crystal	system	method	remark	Bader charge of Al (ground state) [e]	Bader charge of Al (with the core hole, counting its charge) [e]
bare (0001) surface of α-Al₂O₃	surface Al atom (bonded to 5 O; 0.6 Å below the adsorbate-free surface's top heavy atom) beside reacted ZnEt2 (split into C2H5Zn (on O) and C2H5 (on Al)), surface coverage 0.73 nm⁻²	r2SCAN on r2SCAN+rVV10 geometries	other products may be lower	2.48	2.90